When MoCl5 adsorbed on a full inhibitor layer of butyltrihydroxysilane (bound by Si(nBu)(OH)3 → SiC4H11O3* + ½ H2; 5.6 per nm²) on bare TiN(100) (1.78 nm² cell) is calculated with transition-state theory on optB88-vdW//r2SCAN+rVV10 (remark: not checked against measurements; its electronic state is in doubt; the adsorbed precursor is ionized, so this holds only at about one per cell; with estimated vibrations), the Arrhenius activation energy of molecular desorption (400 °C) is 0.80 eV, the log10 of the rate constant of molecular desorption in s⁻¹ (250 °C) is 9.1, the log10 of the rate constant of molecular desorption in s⁻¹ (400 °C) is 10.9 and the log10 of the rate constant of molecular desorption in s⁻¹ (550 °C) is 11.9.
When As on Ti's site in tetragonal PbTiO3 in P4mm (with the pure elements as reservoirs) is calculated with r2SCAN with HSE06 band edges (remark: not checked against measurements), the formation energy with Fermi level in mid gap is 6.77 eV and the most stable charge with Fermi level in mid gap is 1 e.
When a Sb atom occupying a B lattice site (Sb$_{B}$) in c-boron nitride (q = +1, S = 1/2, n$_{def}$ = 1 × 10²⁰ cm⁻³, no scattering by free electrons or holes) is calculated with PBEsol (partly with r2SCAN force constants) + T-matrix and Boltzmann transport (remark: the same calculation in r2SCAN missed its lab check on dopants that give free carriers; the defect's scattering is probably a little low; leaves out scattering by the defect's spin or reorientation; from a small supercell, whose images affect the defect strongly), the lattice thermal conductivity at 300 K (with only the defect's force-constant change) is 338 W/(m K).
We ran r2SCAN+rVV10//rev-vdW-DF2 on scission of surface-bound CH$_2$C into surface-bound CH$_2$ and a carbon adatom on Ir(211) (remark: not checked against measurements) and found that its reaction energy (each species adsorbed separately) is -0.09 eV.